perovskite BaTiO₃ with 1 Ba replaced by Zn in a supercell of 8 formula units, P4mm structure at its equilibrium lattice parameters by r2SCAN+rVV10 (remark: not checked against measurements) -> largest displacement of O from its ideal site 0.09 Å